DFT results

the aqueous oxidation of the Ge-Si bond of Ge(OH)F2-SiH3 (a cluster model of SiGe) by H2O2, 3 further explicit waters, etchant at 1 mol/L, multistep oxidation; ωB97M-V/C-PCM//B3LYP-D4 (remark: this method missed its lab check; probably too high, as this functional overestimates saddles with a long O-O bond); Gibbs energy of the fifth transition state relative to the separated reactants (Ge-O forms, O-O breaks and 3 H transfers, 25 °C): 38.7 kJ/mol
cleavage of the Si-N bond in Si(NH$_{2}$)$_{3}$-N(SiH$_{3}$)$_{2}$ (Si3N4 cluster model) by aqueous HF in the presence of H$_{3}$PO$_{4}$, associative mechanism, 3 additional explicit waters, preformed etchant complex at 1 mol/L; ωB97M-V/C-PCM//B3LYP-D4 (remark: this method missed its lab check; no saddle was found, so a constrained structure stands in for it); Gibbs energy of the fifth transition state relative to the separated reactants (Si-O forms, 25 °C): -13.6 kJ/mol